[ωB97M-V/SMD//B3LYP-D4 with no outer waters] [Ce(C4H5O6)(H2O)6]²⁺ dissolved in water, square antiprismatic, doublet, ligand bound by 1 alcohol OH and 1 carboxyl O, protonated at alcohol O, carboxyl O and coordinated alcohol O; ligand, in any protonation state: L-tartrate: intrinsic atomic orbital (IAO) charge of the Ce atom = 1.52 e, IAO charge on the (2R,3R)-tartrate ligand = -0.48 e, mean net charge per inner-sphere water molecule in the intrinsic atomic orbital basis = 0.16 e, partial charge on the most positive H atom from intrinsic atomic orbital analysis = 0.435 e, spin density condensed to the cerium atom = 1.00
[ωB97M-V/SMD//B3LYP-D4 with no outer waters] [Ce(H2NSO3)(H2O)8]²⁺ dissolved in water, tricapped trigonal prismatic, doublet, ligand bound by 1 sulfuryl O; ligand, in any protonation state: sulfamate: intrinsic atomic orbital (IAO) charge of the Ce atom = 1.48 e, intrinsic atomic orbital (IAO) charge of the H2NSO3 ligand = -0.66 e, mean net charge per inner-sphere water molecule in the intrinsic atomic orbital basis = 0.15 e, partial charge on the most positive H atom from intrinsic atomic orbital analysis = 0.428 e, spin density condensed to the cerium atom = 1.01